Calculated properties

Task: estimate the r2SCAN+rVV10//rev-vdW-DF2 result for CH4 adsorbed on Al-terminated RuAl(100) (remark: the same calculation in rev-vdW-DF2 missed its lab check on binding energies).
Answer: harmonic-oscillator adsorption free energy at 10 Pa, 200 °C 0.66 eV, harmonic-oscillator adsorption free energy at 10 Pa, 300 °C 0.81 eV and harmonic-oscillator adsorption free energy at 10 Pa, 400 °C 0.95 eV

Task: estimate the r2SCAN+rVV10//rev-vdW-DF2 result for Zn(Me-amd)(C2H5) adsorbed on Ir(111) (Me-amd: N,N'-dimethylacetamidinate) (remark: the same calculation in rev-vdW-DF2 missed its lab check on binding energies).
Answer: harmonic-oscillator adsorption free energy at 10 Pa, 200 °C -1.87 eV, harmonic-oscillator adsorption free energy at 10 Pa, 300 °C -1.51 eV and harmonic-oscillator adsorption free energy at 10 Pa, 400 °C -1.15 eV

Q: What does optB88-vdW//rev-vdW-DF2 give for H₂* on Ru(101̄1) (remark: the same calculation in rev-vdW-DF2 missed its lab check on binding energies; some starts fell apart, so it may be short-lived)?
A: The harmonic-oscillator adsorption free energy at 10 Pa, 200 °C is 0.46 eV, the harmonic-oscillator adsorption free energy at 10 Pa, 300 °C is 0.65 eV and the harmonic-oscillator adsorption free energy at 10 Pa, 400 °C is 0.84 eV.

Q: What does rev-vdW-DF2 give for Al/Sc-terminated Al₃Sc(111) with adsorbed ScI₃ (remark: this method missed its lab check on binding energies)?
A: The harmonic-oscillator adsorption free energy at 10 Pa, 200 °C is -2.18 eV, the harmonic-oscillator adsorption free energy at 10 Pa, 300 °C is -1.90 eV and the harmonic-oscillator adsorption free energy at 10 Pa, 400 °C is -1.63 eV.

Task: estimate the rev-vdW-DF2 result for cyclo[CH2CH2CH2CH2CH2CH2CHCH] adsorbed on Rh(111) (remark: this method missed its lab check on binding energies).
Answer: harmonic-oscillator adsorption free energy at 10 Pa, 200 °C -0.34 eV, harmonic-oscillator adsorption free energy at 10 Pa, 300 °C -0.07 eV and harmonic-oscillator adsorption free energy at 10 Pa, 400 °C 0.21 eV

Q: What does optB88-vdW//rev-vdW-DF2 give for SiCl₃OH* on Si-terminated t-MoSi₂(112) (remark: the same calculation in rev-vdW-DF2 missed its lab check on binding energies)?
A: The harmonic-oscillator adsorption free energy at 10 Pa, 200 °C is 0.64 eV, the harmonic-oscillator adsorption free energy at 10 Pa, 300 °C is 0.90 eV and the harmonic-oscillator adsorption free energy at 10 Pa, 400 °C is 1.15 eV.

Task: estimate the rev-vdW-DF2 result for CH3C(O)CHCO adsorbed on Cu(111) (remark: this method missed its lab check on binding energies).
Answer: harmonic-oscillator adsorption free energy at 10 Pa, 200 °C 0.44 eV, harmonic-oscillator adsorption free energy at 10 Pa, 300 °C 0.73 eV and harmonic-oscillator adsorption free energy at 10 Pa, 400 °C 1.01 eV

Q: What does optB88-vdW//rev-vdW-DF2 give for HfCl4 adsorbed on Si-terminated HfSi(210) (axes b < c < a) (remark: the same calculation in rev-vdW-DF2 missed its lab check on binding energies)?
A: The harmonic-oscillator adsorption free energy at 10 Pa, 200 °C is -1.32 eV, the harmonic-oscillator adsorption free energy at 10 Pa, 300 °C is -1.05 eV and the harmonic-oscillator adsorption free energy at 10 Pa, 400 °C is -0.78 eV.